Computed values

When the reaction [CHO2]* + Ru(EtCp)2 → EtCp* + [CHO2]Ru(EtCp) (Ru(EtCp)2 = bis(ethylcyclopentadienyl)ruthenium) at a full inhibitor layer of HCOOH (bound by HCOOH + OH* → CHO2* + H2O; 1.4 per nm²), less one molecule per cell, on methylated amorphous SiO2 with 2.8 × 10¹⁴ Si-CH3/cm² and 1.4 × 10¹⁴ OH/cm² (SiOCH model) (surface cell area 1.45 nm², p = 10 Pa) is calculated with transition-state theory on rev-vdW-DF2//r²SCAN+rVV10 (remark: not checked against measurements; from a constrained structure, not a true saddle; one patch of a glass that a learned potential made; the slab may have a lower form; with estimated vibrations), the log10 of the rate constant of the reaction from the adsorbed state in s⁻¹ (250 °C) is -18.6.